Simulation summary

HSE06 hybrid DFT gives ordered Rb0.5K1.5PtTe2 (Pmmn) a calculated bandgap of 1.54 eV.